## MgZn2Al2 (I4/mmm)
DFT-LDA results
density of electronic states g(E) within roughly 0.2 eV on either side of the Fermi level: 0.287 states/eV per atom